crystal, case, method, remark, result
O adatoms on Al-terminated D023-ZrAl3(110), 1.47 nm² cell, r2SCAN+rVV10//rev-vdW-DF2, not checked against measurements, "average formation energy per adsorbate at a coverage of 0.7 nm⁻², relative to gas-phase O2 -4.40 eV"
Al(CH3) adsorbed on Al/Ru-terminated RuAl(110), 1.01 nm² cell, optB88-vdW//rev-vdW-DF2, "not checked against measurements; a forced packing, past saturation", "mean energy of formation per adsorbate from Al(s), CH4(g) and H2(g) at 10.9 per nm² -0.57 eV; mean energy of formation per adsorbate from Al(s), CH4(g) and H2(g) at 11.8 per nm² -0.26 eV"
an adlayer of CN on Al-terminated Ni2Al3(10-11), 1.21 nm² cell, r2SCAN+rVV10//rev-vdW-DF2, not checked against measurements; the surface itself rearranges, "mean formation energy per adsorbate at 9.1 per nm², referenced to CH4(g), NH3(g) and H2(g) 2.69 eV; mean formation energy per adsorbate at 9.9 per nm², referenced to CH4(g), NH3(g) and H2(g) 2.79 eV"
adlayer of atomic P on Al/Cu-terminated η2-CuAl(001) (axes b < c < a), 1.23 nm² cell, rev-vdW-DF2, "not checked against measurements; the surface itself rearranges; may be far too high, as forms that rebuild the surface were set aside", "average formation energy per adsorbate at a coverage of 10.6 nm⁻², relative to gas-phase PH3 and H2 -0.58 eV; average formation energy per adsorbate at a coverage of 13.0 nm⁻², relative to gas-phase PH3 and H2 -0.47 eV"
an adlayer of CH3C on Ir(100), 1.19 nm² cell, rev-vdW-DF2, "a forced packing, past saturation", "average formation energy per adsorbate at a coverage of 10.9 nm⁻², relative to gas-phase CH4 and H2 1.59 eV"
C5H5 adsorbed on the Si/Ti-terminated Ti5Si3(0001) surface, 1.44 nm² cell, optB88-vdW//rev-vdW-DF2, "not checked against measurements; the surface itself rearranges; a forced packing, past saturation", "average formation energy per adsorbate at a coverage of 4.9 nm⁻², relative to gas-phase CH4 and H2 5.30 eV"
adlayer of Cp on Al/Cu-terminated θ-CuAl2(101), 1.88 nm² cell, optB88-vdW//rev-vdW-DF2, not checked against measurements, "average formation energy per adsorbate at a coverage of 0.5 nm⁻², relative to gas-phase CH4 and H2 5.14 eV; average formation energy per adsorbate at a coverage of 1.1 nm⁻², relative to gas-phase CH4 and H2 5.15 eV; average formation energy per adsorbate at a coverage of 1.6 nm⁻², relative to gas-phase CH4 and H2 5.17 eV; average formation energy per adsorbate at a coverage of 2.1 nm⁻², relative to gas-phase CH4 and H2 5.18 eV; average formation energy per adsorbate at a coverage of 3.2 nm⁻², relative to gas-phase CH4 and H2 5.34 eV; average formation energy per adsorbate at a coverage of 4.3 nm⁻², relative to gas-phase CH4 and H2 5.48 eV"
adlayer of dmap on Ni/Si-terminated NiSi(010) (axes b < a < c), "1.73 nm² cell, dmap: 1-dimethylamino-2-propoxide", optB88-vdW//rev-vdW-DF2, not checked against measurements, "average formation energy per adsorbate at a coverage of 0.6 nm⁻², relative to gas-phase CH4, H2O, NH3 and H2 2.06 eV; average formation energy per adsorbate at a coverage of 1.2 nm⁻², relative to gas-phase CH4, H2O, NH3 and H2 2.04 eV; average formation energy per adsorbate at a coverage of 1.7 nm⁻², relative to gas-phase CH4, H2O, NH3 and H2 2.30 eV; average formation energy per adsorbate at a coverage of 2.3 nm⁻², relative to gas-phase CH4, H2O, NH3 and H2 2.45 eV; average formation energy per adsorbate at a coverage of 2.9 nm⁻², relative to gas-phase CH4, H2O, NH3 and H2 2.65 eV; average formation energy per adsorbate at a coverage of 3.5 nm⁻², relative to gas-phase CH4, H2O, NH3 and H2 2.83 eV"